First-principles data

compound & space group & functional & volume [Å³/atom] \\
\hline
Ti3CN2 & C2/c & r²SCAN & 9.7 \\
CdGe$_{7}$P$_{2}$ & I-4m2, tetragonal & r²SCANh & 22.6 \\
Ag$_{2}$InAlO$_{4}$ & P-3m1, trigonal & HSE06 & 12.9 \\
SiC2N2O6F6 & P-3m1 & r²SCAN+rVV10 & 17.5 \\
HfZrCl$_{8}$ & I-4m2, tetragonal & r²SCAN+rVV10 & 22.3 \\
B18O21N4 & R32 & HSE06 & 43.0 \\
nickel orthotitanate (Ni$_{2}$TiO$_{4}$) & Fd-3m, cubic & r²SCAN+U+rVV10 & 10.3 \\
RbKFe$_{2}$Si$_{2}$O$_{8}$ & P2$_{1}$, monoclinic & r²SCAN+U+rVV10 & 15.1 \\
NaCa$_{2}$Ga$_{2}$N$_{2}$F & Cmcm, orthorhombic & r²SCAN & 15.3 \\
MgBeP$_{2}$S$_{6}$ & P-31c, trigonal & HSE06+D3 & 18.2 \\
Cs$_{2}$KSbF$_{6}$ & I4/m, tetragonal & rev-vdW-DF2 & 21.4 \\
MAX-phase Zr$_{2}$InN & - & r²SCAN & 17.5 \\
Ba$_{6}$SrYb$_{2}$Al$_{6}$O$_{18}$ & R-3m, rhombohedral & r²SCAN & 15.9 \\
RaAu & Cmcm, orthorhombic & r²SCAN & 36.4 \\
K$_{2}$NaPO$_{4}$ & Pnma, orthorhombic & r²SCAN & 15.1 \\
Hf$_{2}$V$_{3}$Si & P6$_{3}$/mmc, hexagonal & r²SCAN & 16.4 \\
Li$_{2}$Ta$_{2}$TeO$_{9}$ & R3c, rhombohedral & r²SCAN & 10.4 \\
Tl$_{2}$Ti$_{2}$O$_{7}$ & P4$_{3}$2$_{1}$2, tetragonal & r²SCAN & 12.0 \\
HfTa$_{2}$ & P-3m1, trigonal & r²SCAN+D4 & 19.2 \\
Sn$_{3}$Ge & P-4m2, tetragonal & r²SCAN & 32.1 \\
In$_{2}$SnO$_{5}$ & Cmcm, orthorhombic & r²SCAN & 14.1 \\
Hf3AsSe2 & P-62m & r²SCAN+rVV10 & 19.3 \\
A15 Mo$_{3}$Ir & - & r²SCAN & 15.3 \\
Rb$_{2}$AuAl$_{5}$Sb$_{6}$ & P-4m2, tetragonal & r²SCAN & 32.0 \\